Computed values

Formula  Case  Functional  Remark  Anharmonic wavenumber (Morse estimate) [cm-1]
α-cristobalite SiO2(101) surface with 4.9 single silanol groups per nm²  band of the O-H stretch of weakly hydrogen-bonded OH bonded to Si (the higher in wavenumber of 2 such; 2 modes per cell) at the reacting site before the step O-H* + SiMe3(NMe2) → O-SiMe3* + HNMe2, slab model with a cell area of 1.6 nm²  r2SCAN+rVV10  such values missed their lab check in r2SCAN+rVV10; rough for a hydrogen-bonded group  3582